Simulation summary

PBE run on TaSbO5 (I4mm) finished: frequency of the lowest Γ-point optical mode (negative values denote imaginary frequencies) = -160.8 cm⁻¹
PET-OMAD-S (machine-learned potential) run on MgZnO2 (R3m), -2.25% biaxial strain in (10-10), no Poisson relaxation finished: frequency of the lowest Γ-point optical mode (negative values denote imaginary frequencies) = 107.5 cm⁻¹
PBEsol run on Cd2SeTe (R3m) finished: frequency of the lowest Γ-point optical mode (negative values denote imaginary frequencies) = 30.56 cm⁻¹
AM05 run on SnSi3 (R3m), +1% [11-20] uniaxial strain finished: frequency of the lowest Γ-point optical mode (negative values denote imaginary frequencies) = 76.17 cm⁻¹